At the r²SCAN+rVV10 level, the (100) facet of orthorhombic SrMgSn in Pnma (8.1 Å thick film) shows an electron affinity of 4.13 eV. According to r²SCAN, a neutral Mn vacancy in MnFe4Co3 in R-3m (32-atom cell) (remark: doubtful) has a net spin magnetisation per cell of 74.94 Bohr magnetons. According to HSE, the (110) facet of tetragonal La5CS4 in I4/m (6.4 Å thick film) (remark: doubtful: it includes the strain energy of another functional's geometry) has a γ_surf of 0.80 J/m^2. According to HSE, rhombohedral Pd3Tl2Se2 in R-3m has a near-Fermi-level density of states (DOS, window half-width ≈ 0.4 eV) of 0.410 states/eV per atom, an isotropic shear modulus μ (Hill approximation) of 12.74 GPa, a Young's modulus (Voigt–Reuss–Hill average) of 35.28 GPa, a C11 of 76.97 GPa, a C12 of 60.15 GPa and a C13 of 34.10 GPa.